compound  symmetry  case  theory  result
W4Sc2Si3C3  C2/m  -  r²SCAN  shear modulus μ 86 GPa; Young's modulus (Y) 227 GPa
KLaCd2Te2S2  R-3m  -  r2SCAN+rVV10  mass density 4.68 g/cm^3; cohesive energy 3.70 eV atom⁻¹
W3Ca2O8  Cm  -  r2SCAN+U  shear modulus μ 61 GPa; Young's modulus (Y) 161 GPa
PtNiO2  Pmmm  temperature: 300, mass of: Pt, mass: 106.4  Boltzmann equation in PET-MAD, on a structure that the potential relaxed and DFT didn't, with Pt's mass set to 106.4  proportion of lattice thermal conductivity due to intermode tunnelling at room temperature (Boltzmann transport, ML interatomic potential, modified mass for one element) 0.05 %; MLP-BTE ratio of four-phonon to total scattering for heat-conducting modes at room temperature, with the mass of one atomic species altered 5.1 %; phonon mean free path at 50% cumulative lattice thermal conductivity at room temperature (BTE, machine-learning potential, one element's mass changed) 196.6 nm; κ_lat(300 K) along the a axis from the BTE with MLIP force constants and mass substitution on one element 141.00 W/(m·K); b-axis lattice thermal conductivity κ_lat at room temperature with mass substitution on one element (machine-learned interatomic potential, phonon BTE) 144.43 W/(m·K); lattice thermal conductivity along the c axis at room temperature (BTE, machine-learning potential) with the atomic mass of one element changed 118.35 W/(m·K)
In10CdCo5  Pm  -  r²SCAN  shear modulus μ 41 GPa; Young's modulus (Y) 104 GPa
brownmillerite In2Sr2O5  Ima2  -  Boltzmann equation in the hybrid HSE06  κC/(κP + κC) at room temperature (phonon BTE, HSE06) 21.03 %; κL,max/κL,min at room temperature (HSE06, BTE) 1.13; lowest directional lattice thermal conductivity at room temperature from the Boltzmann transport equation with HSE06 2.16 W/(m·K); HSE06 mean relative line width of the phonon modes at room temperature from the Peierls-Boltzmann equation 4.37 %; directionally averaged HSE06 κL at room temperature 2.3 W/(m·K)
Ni4KO8  I4/m  -  r2SCAN+U  magnetic moment 0.08 μ_B/atom
Sr2AgSc2Ge2VO12  I41/acd  temperature: 300  r²SCAN  four-phonon contribution to the total scattering rate of heat-carrying phonons at room temperature (BTE, r2SCAN) 15.3 %; phonon MFP at 50% of cumulative κL at room temperature from the Boltzmann transport equation with r2SCAN 4.4 nm